First-principles data

NbNi2Ir in Pmmn
functional: r2SCAN
absolute value of the nuclear quadrupole coupling constant of nickel: 1.43 MHz
highest nuclear quadrupole resonance frequency of nickel: 0.763 MHz

rhombohedral calcium titanium phosphate in R-3
functional: r2SCAN
pressure derivative of the band gap: 61.6 meV/GPa
theoretical change in band gap per unit volumetric strain: -4.07 eV
theoretical hydrostatic deformation potential of the lowest direct gap (dE/d ln V): -4.08 eV
B: 66.1 GPa

tetragonal YPd3Si in P4mm
functional: r2SCAN
shear elastic modulus: 48.7 GPa
Young's modulus of elasticity: 131 GPa
Poisson coefficient: 0.34
volumetric mass density: 8.22 g/cc
B: 136 GPa
universal anisotropy: 0.20

rhombohedral Ba2Mg3Zn in R-3m
functional: r2SCAN
spectral width of the hyperbolic regime: 0.00 eV
⟨ε2^inter⟩ (800–2500 nm): 41